First-principles data

At the ωB97X-D3(BJ) level, gaseous LuS⁺ (singlet, cation of: lutetium monosulfide) shows a Lu-S internuclear distance of 2.174 Å.